{"compound": "InAlP2(001) with a Ti5Si3 overlayer", "method": "r²SCAN with HSE06 band edges", "remark": "this method failed a lab check: a barrier's change between two contacts on one III–V crystal; this method failed a lab check: a barrier's change between two nitrides or other such compounds on Si or Ge", "n-type SBH [eV]": 1.24, "p-type SBH [eV]": 0.990}
{"compound": "Ru(10-10) on GaP(100)", "method": "r²SCAN+rVV10 with HSE06 band edges", "remark": "this method failed a lab check: a barrier's change between two metals on one substrate", "n-type SBH [eV]": 1.53, "p-type SBH [eV]": 0.684}
{"compound": "P63/mmc V2AlC(0001) on Fm-3m ZrO2(110)", "method": "r²SCAN+rVV10", "shortest film–substrate distance [Å]": 1.99, "interface dipole potential step ΔV [eV]": 2.82}
{"compound": "trigonal La2O3(0001)/RuGa2(001) stack", "method": "r²SCAN+rVV10 with HSE06 band edges", "ΔEv (La2O3 relative to RuGa2) [eV]": -3.13, "ΔEc (La2O3 relative to RuGa2) [eV]": 1.55}
{"compound": "Bi4Ge3O12(100)/NiSi3P4(100) stack", "method": "r²SCAN+rVV10 with HSE06 band edges", "ΔEv (Bi4Ge3O12 relative to NiSi3P4) [eV]": -1.58, "ΔEc (Bi4Ge3O12 relative to NiSi3P4) [eV]": 2.09}
{"compound": "SnSb2Te4(0001) deposited on KCuO2(010)", "method": "r²SCAN+rVV10", "work of separation per unit area [J m-2]": 0.161, "shortest film–substrate distance [Å]": 3.52, "interface dipole potential step ΔV [eV]": 1.09}
{"compound": "AlB2-type YSi2(10-10) on Si3Ge(210) [diamond structure (310)], coincidence cell 4", "method": "r²SCAN+rVV10 with HSE06 band edges", "remark": "this method failed a lab check: a barrier's change between two metals on one substrate", "n-type SBH [eV]": 0.342, "p-type SBH [eV]": 0.483}
{"compound": "Sr0.5Pb0.5TiO3/LaAl0.5Sc0.5O3 heterostructure, (001) orientation, at the in-plane lattice constant of BaTiO3", "method": "a dielectric-dependent hybrid + SOC", "remark": "this method failed a lab check: barrier for electrons", "ΔEc (LaAl0.5Sc0.5O3 relative to Sr0.5Pb0.5TiO3) [eV]": 2.60}
{"compound": "PrPt2(100) deposited on NdS2(100)", "method": "r²SCAN+rVV10", "remark": "this method failed a lab check: work of separation", "work of separation per unit area [J m-2]": 1.61}
{"compound": "FePt(001) deposited on hexagonal La(0001)", "method": "r²SCAN+rVV10", "work of separation per unit area [J m-2]": 3.79, "shortest film–substrate distance [Å]": 2.73, "contact potential difference (CPD) [eV]": 1.81}
{"compound": "R-3m CaCN2(01-12) on I222 Ag2BaSnS4(100)", "method": "r²SCAN+rVV10 with HSE06 band edges", "ΔEv (CaCN2 relative to Ag2BaSnS4) [eV]": -0.670, "ΔEc (CaCN2 relative to Ag2BaSnS4) [eV]": 2.86}
{"compound": "ZnSc3N2", "space_group": "P63/mmc", "method": "r²SCAN", "net magnetization [μ_B/atom]": 0.03}
{"compound": "Nb2GaC(10-10) deposited on CdTe(110)", "method": "r²SCAN+rVV10", "remark": "this method failed a lab check: work of separation", "work of separation per unit area [J m-2]": 0.826}
{"compound": "Au(111) deposited on Sr3V2O8(0001)", "method": "r²SCAN+rVV10", "remark": "this method failed a lab check: work of separation", "work of separation per unit area [J m-2]": 0.564}
{"compound": "Co2B(101) on Ge(100)", "method": "r²SCAN+rVV10 with HSE06 band edges", "remark": "this method failed a lab check: a barrier's change between two metals on one substrate", "n-type SBH [eV]": 0.591, "p-type SBH [eV]": 0.0800}
{"compound": "rock salt yttrium monoxide", "method": "r²SCAN", "E_form [eV atom⁻¹]": -2.99}